GGA-PBE predicts that Ga7As2Sb5 in R3m has a mean atomic volume of 28.2 Å³/atom.
GGA-PBE gives PtPdGeSi in Pm, #6 (under biaxial strain of -3% in the (100) plane) a cell length a of 5.914 angstrom, a unit-cell parameter b of 3.530 angstrom, a c-axis lattice parameter of 5.968 angstrom, a density of 10.72 g/cm³, a mean NN distance of 2.464 angstrom and a minimum first-shell coordination distance d_min of Si of 2.438 angstrom.
BLYP predicts that zinc blende tin monocarbide (-0.8% strain applied along the [110] axis) has an E_strain of 0.664 meV/atom and an axial stress under uniaxial loading (tensile positive) of -1.511 GPa.
r²SCAN predicts that xenotime-type scandium(III) phosphate (+1.5% strain applied along the [110] axis) (remark: doubtful) has a hole effective mass (harmonic mean over directions) of 2.527 mₑ.
GGA-PBEsol predicts that ordered Na0.5Li0.5S in P3m1, #156 (under biaxial strain of +0.5% in the (0001) plane) has an E_strain of 0.185 meV/atom and an average of the two in-plane principal stresses (tension taken as positive) of 0.419 GPa.
GGA-PBE predicts that zirconium silicon selenide in P4/nmm, #129 (fixed ZrSiS cell) has a compression modulus of 161 GPa. When ZrSiSe (tetragonal P4/nmm) is measured, the bulk modulus is 80 GPa (298 K, Birch-Murnaghan fit, B0' = 16, high-pressure synchrotron XRD).
GGA-PBEsol gives ordered Ta0.5Nb0.5N in P3m1, #156 a formation energy from the elements of -0.92 eV per atom.
r²SCAN gives LuSi2 in P6/mmm (+1.5% biaxial strain in the (0001) plane) a density of states N(E) averaged over approximately EF ± 0.2 eV of 0.519 states/eV per atom, a Fermi-surface average of vF of 7.367 10⁵ m/s, an E_strain of 5.275 meV/atom and an average of the two in-plane principal stresses (tension taken as positive) of 3.054 GPa.
LDA gives PbGe2C in R3m, #160 a mean atomic volume of 19.4 Å³/atom.
GGA-PBEsol predicts that IrPdNi2Si4 in Pm has a formation energy from the elements of -0.63 eV per atom.
GGA-PBE predicts that pyrite-type palladium disulfide in Pa-3, #205 has a density of 5.350 g/cm³, a mean NN distance of 2.215 angstrom, a cell length a of 5.960 angstrom and a mean S-site bond distance (CN = 4) of 2.412 angstrom. Measurements on PdS2 (Pbca) find a density of 4.75 g/cm³.
GGA-PBE predicts that a free-standing 2D crystal of moly disulfide (biaxially strained in plane by +1.2%) has a hole effective mass (harmonic mean over directions) of 2.357 mₑ, an E_strain of 3.881 meV/atom and an average in-plane stress σ2D (+ tensile, − compressive) of 1.885 N/m.
LDA predicts that Mg2AsI in R3m, #160 (-1.5% strain applied along the [11-20] axis) has a calculated lowest direct band-gap energy E_dir of 0.418 eV.
r2SCAN+D3(BJ) gives AlB5N6 in P-62m, #189 (+1.5% strain applied along the [1-100] axis) a mean atomic volume of 9.6 Å³/atom.
GGA-PBEsol predicts that TiOF in R-3m (+0.5% biaxial strain in the (0001) plane) has a density of states N(E) averaged over approximately EF ± 0.2 eV of 0.724 states/eV per atom, a spin polarization ratio near the Fermi energy of 94.46 %, a highest spin moment of any atom of 0.904 Bohr magnetons, an E_strain of 0.308 meV/atom and an average of the two in-plane principal stresses (tension taken as positive) of 1.166 GPa.
PET-OMAD-S (machine-learned potential) gives AgAu2 in P63/mmc, #194 a formation energy from the elements of 0.05 eV per atom.
GGA-PBEsol gives elemental sulfur in P3121, #152 an arithmetic mean of the Voigt and Reuss shear moduli of 6.88 GPa, an isotropic Young's modulus in the Voigt–Reuss–Hill (VRH) scheme of 17.30 GPa, a C11 of 7.18 GPa, a C12 of 2.73 GPa and a C13 of 7.26 GPa. Experiment gives S (Fddd) a Young's modulus of 19.4 GPa. Experiment gives S (orthorhombic, Fddd) a shear modulus of 5.3 GPa (single crystal, 298 K, isotropic average).
r²SCAN predicts that Li2AsCl in P-6m2, #187 (under 4 GPa pressure) (remark: doubtful) has a density of states N(E) averaged over approximately EF ± 0.2 eV of 0.085 states/eV per atom.
HSE06@PBE gives Ga2Cs2Br3Cl3 in Fmm2, #42 a calculated lowest direct band-gap energy E_dir of 2.355 eV.
GGA-PBE gives lead zirconate titanate 50/50 in Amm2, #38 a mean atomic volume of 14.4 Å³/atom.
BLYP predicts that B2 LiAu has a Poisson's ratio (Voigt–Reuss–Hill average) of 0.373.
optB88-vdW gives MoWTa in P3m1, #156 a formation energy from the elements of -0.10 eV per atom.
LDA gives ordered Ge0.5Si0.5N in R3m, #160 (under biaxial strain of -1% in the (0001) plane) an E_strain of 3.692 meV/atom and an average of the two in-plane principal stresses (tension taken as positive) of -4.699 GPa.
r²SCAN gives a sheet of WMoS4 (-0.5% biaxial strain in its plane) a CBM depth below vacuum of 4.11 eV.